| Formula | Space group | System | Functional | Computed band gap Eg [eV] |
|---|---|---|---|---|
| V3Ge5As | C2, #5 | - | r²SCAN | 0.0 |
| Ba4LaBiSe4 | I4/m, #87 | - | r²SCAN | 1.0 |
| Sn3I4Br2 | Fdd2, #43 | - | r2SCAN+rVV10 | 2.0 |
| LuMgAlSiO6 | Pc, #7 | - | G0W0 with spin-orbit coupling | 8.9 |
| ScHf3Ni12 | Im-3m | - | r²SCAN | 0.0 |
| Pd4Al3Ge | R3 | - | r²SCAN | 0.0 |
| Rb2BaTa2O7 | I4/mmm, #139 | - | r²SCAN | 2.6 |
| Pt15Hg2Pb4Bi8Te2 | R-3m, #166 | - | r2SCAN+rVV10 | 0.0 |
| Cd4ZnBe3S8 | P-4 | - | G0W0 with spin-orbit coupling | 3.7 |
| SbSeCl | P-3, #147 | spin-restricted | r2SCAN+D4 | 1.1 |
| Zr2GeSeS4 | Pnma, #62 | - | HSE | 0.9 |
| Ag5Hf2F13 | C2/m, #12 | - | HSE | 3.8 |
| In8Ga3AlAs12 | I-4, #82 | - | HSEsol | 0.8 |
| NaLi2SF | I4/mcm, #140 | - | HSE | 4.8 |
| Ca3BeV12O32 | P1, #1 | - | HSE | 2.5 |
| ordered In0.9375Ga0.0625S | Pm, #6 | - | r2SCAN+rVV10 | 1.5 |
| Os2HfSi | Fm-3m, #225 | - | r²SCAN | 0.8 |
| LiGe2(AsO4)3 | R-3c | - | HSE | 4.3 |
| Zn7Ga2Ge3O16 | P2 | - | HSE | 3.7 |
| Si6C6H7 | Cc, #9 | - | r²SCAN | 3.0 |
| PdSbO4 | P21212 | - | r²SCAN | 0.3 |
| TaReO6 | P2_1, #4 | - | HSE | 2.5 |
| ZrSn3O8 | Pmn2_1, #31 | - | HSE | 3.1 |
| Na2PtAl2 | R-3m, #166 | - | r²SCAN | 0.0 |
| ScSbO3 | R-3 | - | r2SCAN+rVV10 | 3.2 |
| CdZnSn2O6 | P-1, #2 | - | HSEsol | 3.1 |
| KAg3GaTa3O12 | P2_1/m, #11 | - | r²SCAN | 0.0 |
| Cu16B16PoS31 | P2, #3 | - | r2SCANh | 2.3 |
| Ti2SnO6 | Pbcn, #60 | - | HSE | 3.9 |
| Hf11MoN16 | P-4, #81 | start: HSE06 | GW (G0W0@HSE06) | 0.7 |
| Ag5AlTe4 | P1, #1 | - | HSE | 0.7 |
| ReN2H | P3m1, #156 | - | r2SCAN+rVV10 | 0.0 |